We ran HSE06 + transition-state theory with a kT/h prefactor on a near-interface C dangling bond (top-layer C_Si, three C–C back bonds) in model 4 of polar-face 4H-SiC/SiO₂ (0.9 Å into the 4H-SiC from interface 1, the Si face, (0001), of 4H-SiC against SiO2, total charge 0, reaction: C• + HF → C-F + H) (remark: one path at one site in one model; not checked against measurements) and found that its order of magnitude, log10(k/s⁻¹), of the forward rate with zero-point vibrational energy correction at 125 °C is -18.1, its order of magnitude, log10(k/s⁻¹), of the forward rate with zero-point vibrational energy correction at 400 °C is -5.2, its log10 of the backward rate constant in s⁻¹, including ZPE correction, at 125 °C is 0.7 and its log10 of the backward rate constant in s⁻¹, including ZPE correction, at 400 °C is 5.9.

When an O vacancy near the interface of amorphous SiO2 on amorphous InGaZnO4 (model 2) (2.3 Å into the amorphous InGaZnO4 from interface 1, total charge 0, reaction: the O vacancy + H2 → 2 H on its cations) is calculated with r2SCAN+rVV10 + transition-state theory with a kT/h prefactor (remark: one path at one site in one model; not checked against measurements), the order of magnitude, log10(k/s⁻¹), of the forward rate with zero-point vibrational energy correction at 125 °C is 3.0, the order of magnitude, log10(k/s⁻¹), of the forward rate with zero-point vibrational energy correction at 400 °C is 7.3, the log10 of the backward rate constant in s⁻¹, including ZPE correction, at 125 °C is -6.8 and the log10 of the backward rate constant in s⁻¹, including ZPE correction, at 400 °C is 1.5.

We ran RPBE + transition-state theory with a kT/h prefactor on a near-interface Si dangling-bond defect backed by one Si and two O in SiO₂ on Si(110) (1.4 Å into the amorphous SiO2 from interface 1, total charge 0, reaction: Si-H → H in one of that atom's back bonds) (remark: one path at one site in one model; the bonds that change differ from those named; a lower spin state wasn't relaxed; the same calculation in HSE06 missed its lab check) and found that its order of magnitude, log10(k/s⁻¹), of the forward rate with zero-point vibrational energy correction at 125 °C is -18.0, its order of magnitude, log10(k/s⁻¹), of the forward rate with zero-point vibrational energy correction at 400 °C is -5.1, its log10 of the backward rate constant in s⁻¹, including ZPE correction, at 125 °C is 2.2 and its log10 of the backward rate constant in s⁻¹, including ZPE correction, at 400 °C is 6.8.

When an O vacancy near the interface of a HfO₂ and SiO₂ bilayer on Si(110), HfO₂ outermost (1.2 Å into the amorphous SiO2 from interface 1, the upper (110) face of Si against SiO2, total charge 0, reaction: Si-Si + H2 → Si-H + H-Si) is calculated with r2SCAN+rVV10 + transition-state theory with a kT/h prefactor (remark: one path at one site in one model; not checked against measurements), the order of magnitude, log10(k/s⁻¹), of the forward rate with zero-point vibrational energy correction at 125 °C is -3.4, the order of magnitude, log10(k/s⁻¹), of the forward rate with zero-point vibrational energy correction at 400 °C is 3.5, the log10 of the backward rate constant in s⁻¹, including ZPE correction, at 125 °C is -18.0 and the log10 of the backward rate constant in s⁻¹, including ZPE correction, at 400 °C is -5.1.